Calculated properties

formula	symmetry	case	functional	remark	γ_surf [J m-2]
TiMo2 intermetallic	No. 164	(10-11)-oriented surface, d_slab = 8.9 Å	LDA	doubtful: it includes the strain energy of another functional's geometry	3.0
scandium hafnium nitride (Sc5HfN4)	No. 12	(100)-oriented surface, d_slab = 13.4 Å	PBEsol	-	1.2
niobium oxide (Nb2O3)	No. 15	(100)-oriented surface, d_slab = 8.2 Å	HISS+SOC	doubtful: it includes the strain energy of another functional's geometry	1.3
Sc8Hf2Zr	P-1	(001) surface, 13.7 Å film	HSE06	doubtful: it includes the strain energy of another functional's geometry	1.3
lithium barium arsenide (Li2BaAs2)	No. 139	(100)-oriented surface, d_slab = 6.7 Å	HSE06	-	0.9
La3Pt3Ni	Imm2	(100) surface, 4.0 Å film	PBEsol	-	1.1
Bi2Ge2O7	No. 12	(110)-oriented surface, d_slab = 11.3 Å	PBEsol	-	0.5
NbFe3Ga2 intermetallic	No. 164	(10-10)-oriented surface, d_slab = 7.1 Å	PBEsol	-	2.6
W2TiSiC4	No. 156	(11-20)-oriented surface, d_slab = 8.0 Å	optB86b-vdW	doubtful: it includes the strain energy of another functional's geometry	2.2
Mg2Y2Cu	Ibam	(110) surface, 11.5 Å film	PBEsol	-	1.0
vanadium rhodium antimonide (VRhSb)	No. 216	(110)-oriented surface, d_slab = 10.6 Å	WC	doubtful: it includes the strain energy of another functional's geometry	1.4
Pt2GeSn	No. 59	(100)-oriented surface, d_slab = 4.0 Å	HSE06	doubtful: it includes the strain energy of another functional's geometry	0.9
Ge11C	No. 5	(100)-oriented surface, d_slab = 4.1 Å	PBEsol	-	0.6
GaAl4PAs4	No. 8	(010)-oriented surface, d_slab = 6.0 Å	r2SCAN	-	0.9
Mo2SiGe3	No. 8	(010)-oriented surface, d_slab = 9.8 Å	HSE12	doubtful: it includes the strain energy of another functional's geometry	2.6
L10 AuCu	-	(101)-oriented surface, d_slab = 15.5 Å	WC	doubtful: it includes the strain energy of another functional's geometry	1.4
Mg3La2Pd2 intermetallic	No. 12	(100)-oriented surface, d_slab = 14.4 Å	r2SCAN	-	1.0
MgTiTa intermetallic	No. 129	(110)-oriented surface, d_slab = 6.9 Å	EAM (force field)	-	1.2
PbSnSTe	P21/m	(010) surface, 8.6 Å film	HSE06	-	0.1
AuAg2Sn	I-4m2	(100) surface, 8.6 Å film	LDA	doubtful: it includes the strain energy of another functional's geometry	1.0
lanthanum ruthenium iron phosphide (LaRuFeP2)	No. 119	(100)-oriented surface, d_slab = 9.8 Å	LDA	doubtful: it includes the strain energy of another functional's geometry	2.0
LaAuGe	P-6m2	(11-20) surface, 6.6 Å film	PET-MAD-S 1.6 (machine-learned potential)	-	1.2
Co2Pt2NiAl intermetallic	No. 99	(110)-oriented surface, d_slab = 5.7 Å	PBEsol	-	2.4
RhNi3	I4/mmm	(100) surface, 5.3 Å film	vdW-DF2	doubtful: it includes the strain energy of another functional's geometry	1.6
TiPd4 intermetallic	No. 87	(110)-oriented surface, d_slab = 4.4 Å	PBEsol	-	2.1
magnesium lutetium aluminum oxide (MgLuAlO4)	No. 160	(11-20)-oriented surface, d_slab = 6.7 Å	optB88-vdW	doubtful: it includes the strain energy of another functional's geometry	1.4
WPd8 intermetallic	No. 139	(110)-oriented surface, d_slab = 17.4 Å	SevenNet-0 (machine-learned potential)	-	1.3
zirconium titanium bismuth antimonide (Zr2Ti2BiSb)	No. 107	(100)-oriented surface, d_slab = 7.9 Å	LDA	doubtful: it includes the strain energy of another functional's geometry	1.9
In2SeS	No. 31	(100)-oriented surface, d_slab = 10.1 Å	optB86b-vdW	doubtful: it includes the strain energy of another functional's geometry	0.6
manganese nickel fluoride (MnNiF6)	No. 148	(11-20)-oriented surface, d_slab = 9.9 Å	r2SCAN+rVV10	doubtful: it includes the strain energy of another functional's geometry	1.3
LaPd2SbP	No. 129	(100)-oriented surface, d_slab = 4.5 Å	r2SCAN	-	0.9
FePd3	R-3m	(11-20) surface, 6.8 Å film	SevenNet-l3i5 (machine-learned potential)	-	1.3